Formula  System  Theory  Remark  Change in zero-point energy from isolated reactants to isolated products [eV]
amorphous Si2N2O with 1.7 NH2, 3.4 OH and 3.4 NH per nm²  etch step (*NH)2(*O)Si(OH) + HF(g) + HF(g) → (*NH)2SiF(OH) + *OH + HF(g) (HF breaking the Si-O back bond, with a second HF as the proton's relay), at the Si that starts bonded to O at 1.62, O at 1.66, N at 1.70 and N at 1.73 Å, whose 1.66 Å bond breaks, 1.18 nm² cell  r²SCAN+rVV10  its edge-sharing tetrahedra may be unusually reactive; one patch of a glass that a learned potential made; one site of one small amorphous model; the surface is metastable, as it has a lower form  0.08